Computed values

anatase TiO2 (I41/amd), Cr on Ti's site, charge +2, spin 1, about Cs symmetry, nucleus: O with 2 Ti at 1.92 to 1.94 Å and 1 Cr at 2.06 Å, 2.06 Å from the atom with the most spin by r2SCAN on HSE06 geometries (remark: a lower, rearranged state exists; the ground state is unsure) -> quadrupole coupling eQVzz/h of ¹⁷O 2.18 MHz, net spin on the atom (in its Voronoi cell) 0.031 electrons
iridium (Fm3̄m), interstitial C paired with Mn substituting for Ir, supercell with 108 lattice sites by PBEsol on rescaled r2SCAN geometries (remark: not checked against measurements; the functionals find different magnetic states) -> binding energy (of the most stable configuration found, positive if they attract) 0.380 eV
zinc-blende cadmium telluride, As incorporated on the Te sublattice adjacent to P incorporated on the Te sublattice, charge +1, Cs symmetry, atom: the defect's P, with 1 As and 3 Cd as neighbours by DFT (r2SCAN) -> single-atom (Einstein) wavenumber (stiffest axis, with all other atoms held) 319 cm-1, single-atom (Einstein) wavenumber (middle axis, with all other atoms held) 269 cm-1, single-atom (Einstein) wavenumber (softest axis, with all other atoms held) 224 cm-1
an O dangling bond (backed by one Si) with added H near the interface of amorphous SiO2 on monolayer MoS2, 3.4 Å into the amorphous SiO2 from interface 2 by r2SCAN+rVV10 (remark: one site in one model; a lower structure may be missing; the same calculation in HSE06 missed its lab check) -> binding energy (positive if bound) relative to a free H atom (charge 0 before and after) 5.49 eV, binding energy (positive if bound) relative to a free H atom (Fermi level at the VBM of monolayer MoS2) 5.49 eV, binding energy (positive if bound) relative to a free H atom (Fermi level at mid-gap of monolayer MoS2) 5.20 eV, binding energy (positive if bound) relative to a free H atom (Fermi level at the CBM of monolayer MoS2) 4.34 eV